Simulation summary

Crystal, Case, Theory, Emission FWHM at room temperature for electron capture in charge state 0 [eV]
m-zirconium dioxide, B-for-Zr substitution, DD-RSH-CAM, 0.80